Simulation summary

| Formula | Case | Functional | Remark | Result |
|---|---|---|---|---|
| 2H-AlN | iridium at the aluminum position, q = -1, S = 3/2, without phonon–carrier scattering, n_def = 1×10²⁰ cm⁻³ | r2SCAN + T-matrix and Boltzmann transport | this method missed its lab check on dopants that give free carriers; the defect's scattering is probably a little low; leaves out scattering by the defect's spin or reorientation | mean phonon-defect scattering rate at 2 THz (force-constant perturbation only) 0.58 ns⁻¹; mean phonon-defect scattering rate at 3 THz (force-constant perturbation only) 4.6 ns⁻¹; mean phonon-defect scattering rate at 4 THz (force-constant perturbation only) 110 ns⁻¹; mean phonon-defect scattering rate at 6 THz (force-constant perturbation only) 100 ns⁻¹; mean phonon-defect scattering rate at 8 THz (force-constant perturbation only) 120 ns⁻¹; mean phonon-defect scattering rate at 12 THz (force-constant perturbation only) 110 ns⁻¹ |
| the reaction Ni(tmeda)Cl2* → Ni(tmeda)Cl* + Cl* on Ni/Si-terminated NiSi(111) precovered with 5.2 Cl per nm² | 1.54 nm² cell, tmeda: tetramethylethylenediamine | harmonic transition-state theory on optB88-vdW//rev-vdW-DF2 | the same calculation in rev-vdW-DF2 missed its lab check on clean surfaces' barriers; the layer rearranges into a higher form than its reference, and a lower one may exist; the search may have missed a lower arrangement of the layer; may be too fast, as any rise to the separated fragments isn't counted | log10 of the forward rate coefficient in s⁻¹ at 200 °C 12.2; log10 of the forward rate coefficient in s⁻¹ at 300 °C 12.3; log10 of the forward rate coefficient in s⁻¹ at 400 °C 12.4 |
| AbC AbC-stacked parallel MgBr2-on-SnSe2 heterobilayer | stacking notation starts at the bottom, capitals mark anions, common in-plane lattice imposed on the layers | LDA | not checked against measurements | calculated band gap Eg 0.71 eV |
| alpha-quartz GeO2 | complex of yttrium at the germanium position and fluorine at the oxygen position, net charge 0 e | r2SCAN | - | QTAIM charge of a single O atom 3.2 Å away from the defect centre -1.27 e; O Bader charge averaged over 2 atoms located 3.4 Å from the center of the defect -1.25 e; O Bader charge averaged over 2 atoms located 3.6 Å from the center of the defect -1.25 e; QTAIM charge of a single Ge atom 3.6 Å away from the defect centre 2.48 e; Ge Bader charge averaged over 2 atoms located 4.0 Å from the center of the defect 2.50 e; QTAIM charge of a single Ge atom 4.2 Å away from the defect centre 2.49 e |
| BAs (F-43m) with Mg on 6.25% of the B sites (2.3×10²¹ cm⁻³) | periodic array of neutral dopants, at the undoped r2SCAN lattice, no spin-orbit coupling | TASK on r2SCAN geometries | the same calculation in HSE06 missed its lab check | calculated carrier-induced bandgap shift at matched hole density (undoped host, uniform neutralising background) 0.039 eV; optical effective mass of the undoped host with the same number of holes in a jellium background 0.343 m_0; unscreened free-carrier plasma energy of the dopant-free host under p-type jellium doping to the same carrier concentration 3.03 eV |
| dissociation of CO from adsorbed Ir(acac)(CO)2, leaving Ir(acac)(CO)* and CO*, on Ir(111) with 7.4 O per nm² precovered | 1.61 nm² cell, acac: acetylacetonate | optB88-vdW//rev-vdW-DF2 | the same calculation in rev-vdW-DF2 missed its lab check on clean surfaces' barriers | forward barrier Ea,fwd, referenced to the adsorbed reactant 0.52 eV |
| wurtzite GaN | complex of silicon at the gallium position and scandium at the gallium position, charge +1, C1 symmetry, local vibrational mode: the 3rd highest of 7, mainly a stretch of N-Si | r2SCAN | may lie within the host's longitudinal optical band | ω_harm 772 cm-1; harmonic frequency with the defect's ²⁸Si replaced by ³⁰Si 769 cm-1; harmonic frequency ω with nitrogen-15 substituted for one nitrogen-14 atom at a distance of 1.78 Å from the defect's silicon 758 cm-1 |
| wet-etch step in which aqueous HF2⁻ breaks the Hf-O bond of the HfO2 cluster model Hf(OH)3-OHf(OH)3 | 4 additional explicit waters, etchant concentration 1 mol/L, via initial coordination of the entering group to the metal | PBE0-D3(BJ)/SMD//B3LYP-D4 | this method missed its lab check; the change with temperature is unreliable; the metal has fewer neighbors than in many solids, so may react far more easily than its film; the metal may hold too few waters; ωB97M-V's barriers on metals are below measured ones; forms with a further bridge, which can be much lower, were left out | log10 of the reaction rate per bond in 1/s from the Eyring equation at 80 °C with 1 M etchant 4.6 |